First-principles data

## Al₈PAs₃Sb₄ (C2), neutral F interstitial (Fᵢ), 32-atom supercell, elemental reference states
r2SCAN meta-GGA results
formation energy E_f: -2.88 eV

## GaAl₃In₂As₄Sb₂ (P1)
PET-OMAD-S (machine-learned potential) results
isotropic shear modulus μ (Hill approximation): 28.53 GPa
isotropic Young's modulus in the Voigt–Reuss–Hill (VRH) scheme: 73.14 GPa
highest Γ-point phonon frequency of the simulation cell: 342.4 cm⁻¹
alloy formation enthalpy from the Cm parent compounds InAl₂As₂Sb and InGa₂As₂Sb: -2.197 meV per atom
Poisson's ratio (Hill): 0.282
hardness (Vickers, empirical estimate): 4.309 GPa

## Hf₂PbSrO₆ (Cm)
HSE06 hybrid DFT results
calculated density: 8.257 g/cc
nearest-neighbor distance averaged over all atoms: 2.139 Å
lattice parameter a: 11.08 Å
lattice constant b: 5.609 Å
lattice parameter c: 5.521 Å
cell angle beta (conventional cell): 118.7 deg

## Al₃CuRu₂ (P4/nmm), (1 0 0) surface plane, film 4.2 angstroms in thickness
DFT-LDA results
WF: 4.55 eV

## In4Al4P6SbAs (Cm)
r2SCAN meta-GGA results
average distance d_avg from Sb to the 4 nearest atoms: 2.673 Å
average distance d_avg from As to the 4 nearest atoms: 2.543 Å

## rhombohedral Sb2Te3 (R-3m), B substituting for Sb, 1 in 14
MS-B86bl results
remark: doubtful: it includes the strain energy of another functional's geometry
substitution energy E_sub: 1.82 eV

## Ni₂Rh₅ (I4/mmm), neutral Rh-site vacancy (V_Rh) (site 3 of 3), 35-site supercell
GGA-PBEsol results
average outward displacement of the defect's nearest neighbors: -0.034 Å
largest displacement magnitude among host-lattice atoms: 0.045 Å

## β-aluminium titanate (Cmcm), Mo-on-Ti substitution (Mo_Ti), 1 of 6 replaced
HSE06 hybrid DFT results
remark: doubtful: differences from other cells or methods may come from unequal k-meshes, smearings or other settings
maximum atom-resolved spin moment: 1.174 Bohr magnetons

## Ba₅O₄ (I4/m)
GGA-PBEsol results
bulk modulus B: 50 GPa

## MgTaPt2 (P4/mmm)
MACE-MPA-0 (machine-learned potential) results
minimum optical phonon frequency ω_min at the Γ point (imaginary modes negative): 77.01 cm⁻¹

## ZrSc₃ (P4/mmm)
HSEsol results
density of states within about 0.2 eV of the Fermi energy: 1.089 states/eV per atom
avg. Fermi velocity v_F: 2.841 10⁵ m/s

## gadolinia (Gd₂O₃), (0001)-oriented slab, ~12 Å thick, outermost O replaced by Se
LDA (VWN) results
maximum atom-resolved spin moment: 6.875 Bohr magnetons